Computed values

## ligand-exchange intermediate for TiBr4(g) + BH3(g) → TiHBr3(g) + BH2Br(g), singlet state, old and new bonds both present
r2SCAN-D4//ωB97X-D3(BJ) results
remark: not checked against measurements
enthalpy at 298 K relative to the separated reactants: -66.5 kJ/mol

## reactant complex of the gas-phase abstraction Ir(acac)(cod) + H → Ir(CH3C(O)CHC(CH2)O)(cod) + H2, doublet; acac: acetylacetonate, cod: 1,5-cyclooctadiene
PBE0-D3(BJ)//ωB97X-D3(BJ) results
remark: not checked against measurements
enthalpy at 298 K relative to the separated reactants: -125.5 kJ/mol

## an intermediate of the gas-phase ligand exchange MoO2Br2 + BH3 → MoH(O)2Br + BH2Br, singlet, whose only reacting bonds are the old Mo-Br and the new Mo-H, off the path
PW6B95-D3(BJ)//ωB97X-D3(BJ) results
remark: not checked against measurements
enthalpy at 298 K relative to the separated reactants: -82.0 kJ/mol

## the reactant complex of the gas-phase protolysis Rh(Me-amd)(CO)2 + HCl → RhCl(CO)2 + HMe-amd, singlet; HMe-amd: N,N'-dimethylacetamidine, Me-amd: N,N'-dimethylacetamidinate
PW6B95-D3(BJ)//ωB97X-D3(BJ) results
remark: not checked against measurements
enthalpy at 298 K relative to the separated reactants: -28.0 kJ/mol

## reactant complex of the gas-phase reaction Al(CH3CH(CH3)O)(CH3)2 + cyclo[OSiH2OSiH2OSiH2OSiH2] → Al(OSiH2OSiH2OSiH2OSiH2OCH(CH3)2)(CH3)2, singlet; second reactant: a molecular model of a siloxane ring of four Si; surface modeled: silica
r2SCAN-D4//ωB97X-D3(BJ) results
remark: not checked against measurements
enthalpy at 298 K relative to the separated reactants: -70.4 kJ/mol

## reactant adduct in the vapor-phase protolysis step SnCl2 + HCOOH → Sn(HCOO)Cl + HCl, 2S+1 = 1
PW6B95-D3(BJ)//ωB97X-D3(BJ) results
remark: not checked against measurements
enthalpy at 298 K relative to the separated reactants: -75.8 kJ/mol

## precursor complex in the gas-phase ligand metathesis of ZrF4 with AlH(CH3)2 giving ZrHF3 and Al(CH3)2F, 2S+1 = 1
ωB97M-V//ωB97X-D3(BJ) results
remark: not checked against measurements
enthalpy at 298 K relative to the separated reactants: -84.6 kJ/mol

## precursor complex for gas-phase conversion of HF and Si(NH2)(OSiH3)3 into NH3 and SiF(OSiH3)3, singlet; second reactant: a molecular model of an amino group on oxide; surface modeled: silicon oxynitride
PW6B95-D3(BJ)//ωB97X-D3(BJ) results
remark: not checked against measurements
enthalpy at 298 K relative to the separated reactants: -42.1 kJ/mol

## the product complex of the gas-phase abstraction MoO2Cl2 + H → MoO2Cl + HCl, doublet
ωB97M-V//ωB97X-D3(BJ) results
remark: not checked against measurements
enthalpy at 298 K relative to the separated reactants: -78.3 kJ/mol

## product complex of the gas-phase silylation Rh(acac)3 + SiH4 → Rh(SiH3)(acac)2 + Hacac, singlet; Hacac: acetylacetone (enol), acac: acetylacetonate
ωB97M-V//ωB97X-D3(BJ) results
remark: not checked against measurements
enthalpy at 298 K relative to the separated reactants: -31.7 kJ/mol

## reactant complex of the gas-phase reaction Ru(C2H5)Cp(CO) + cyclo[NHSiH2NHSiH2] → RuH(cyclo[NSiH2NHSiH2])(C2H5)Cp(CO), singlet; second reactant: a molecular model of a silazane ring of two Si; surface modeled: silicon nitride
PBE0-D3(BJ)//ωB97X-D3(BJ) results
remark: not checked against measurements; a structure keeps a stray imaginary mode
enthalpy at 298 K relative to the separated reactants: -109.9 kJ/mol

## the reactant complex of the gas-phase protolysis Zn(C2H5)2 + CH3OH → Zn(C2H5)(CH3O) + C2H6, singlet
r2SCAN-D4//ωB97X-D3(BJ) results
remark: not checked against measurements
enthalpy at 298 K relative to the separated reactants: -31.2 kJ/mol

## reactant complex of the gas-phase ligand exchange Rh(C2H4)2Cp + Al(CH3)3 → Rh(C2H4)2(CH3) + Al(CH3)2Cp, 2S+1 = 1
r2SCAN-D4//ωB97X-D3(BJ) results
remark: not checked against measurements
enthalpy at 298 K relative to the separated reactants: -37.9 kJ/mol

## precursor complex in the gas-phase ligand metathesis of MoCl4 with SiH2I2 giving MoCl3I and SiH2ClI, multiplicity = 3
r2SCAN-D4//ωB97X-D3(BJ) results
remark: not checked against measurements
enthalpy at 298 K relative to the separated reactants: -10.9 kJ/mol

## the product complex of the gas-phase ligand exchange NiCp2 + AlCl3 → NiCpCl + AlCpCl2, triplet
PW6B95-D3(BJ)//ωB97X-D3(BJ) results
remark: not checked against measurements
enthalpy at 298 K relative to the separated reactants: -74.6 kJ/mol

## intermediate of the gas-phase ligand exchange Al(CH3CH(CH3)O)(CH3)2 + BH3 → AlH(CH3CH(CH3)O)(CH3) + BH2CH3, singlet state, old and new bonds both present
PBE0-D3(BJ)//ωB97X-D3(BJ) results
remark: not checked against measurements
enthalpy at 298 K relative to the separated reactants: -141.6 kJ/mol

## intermediate of the gas-phase ligand exchange Ir(EtCp)(chd) + AlCl3 → Ir(chd)Cl + Al(EtCp)Cl2, singlet, with both the old and the new bonds; chd: 1,3-cyclohexadiene
ωB97M-V//ωB97X-D3(BJ) results
remark: not checked against measurements
enthalpy at 298 K relative to the separated reactants: -7.7 kJ/mol

## ligand-exchange intermediate for Al(C2H5)3(g) + AlH3(g) → AlH(C2H5)2(g) + AlH2(C2H5)(g), singlet state, old and new bonds both present
PBE0-D3(BJ)//ωB97X-D3(BJ) results
remark: not checked against measurements
enthalpy at 298 K relative to the separated reactants: -130.6 kJ/mol

## an intermediate of the gas-phase ligand exchange CoCp(CO)2 + AlH3 → CoH(CO)2 + AlH2Cp, singlet, with both the old and the new bonds
ωB97M-V//ωB97X-D3(BJ) results
remark: not checked against measurements
enthalpy at 298 K relative to the separated reactants: 1.1 kJ/mol

## reactant complex of the gas-phase abstraction Ru(C6H6)(chd) + OH → Ru(cyclo[CH2CHCHCHCHCH])(C6H6) + H2O, doublet; chd: 1,3-cyclohexadiene
PW6B95-D3(BJ)//ωB97X-D3(BJ) results
remark: not checked against measurements
enthalpy at 298 K relative to the separated reactants: -138.7 kJ/mol

## product complex of the gas-phase ligand exchange Ir(acac)(cod) + AlH3 → IrH(cod) + AlH2(acac), singlet; acac: acetylacetonate, cod: 1,5-cyclooctadiene
PBE0-D3(BJ)//ωB97X-D3(BJ) results
remark: not checked against measurements
enthalpy at 298 K relative to the separated reactants: -299.4 kJ/mol

## intermediate of the gas-phase silylation Ir(acac)(CO)2 + Si2H6 → Ir(SiH3)(CO)2 + SiH3OC(CH3)(CHC(CH3)(O)), singlet, whose only reacting bonds are the old Ir-O and the new Ir-Si; acac: acetylacetonate
ωB97M-V//ωB97X-D3(BJ) results
remark: not checked against measurements
enthalpy at 298 K relative to the separated reactants: -80.2 kJ/mol

## the reactant complex of the gas-phase abstraction Al(C2H5)3 + CH3 → Al(C2H4)(C2H5)2 + CH4, doublet
PW6B95-D3(BJ)//ωB97X-D3(BJ) results
remark: not checked against measurements
enthalpy at 298 K relative to the separated reactants: -71.2 kJ/mol

## an intermediate of the gas-phase ligand exchange MoO2I2 + AlH3 → MoH(O)2I + AlH2I, singlet, with both the old and the new bonds
PW6B95-D3(BJ)//ωB97X-D3(BJ) results
remark: not checked against measurements
enthalpy at 298 K relative to the separated reactants: -84.8 kJ/mol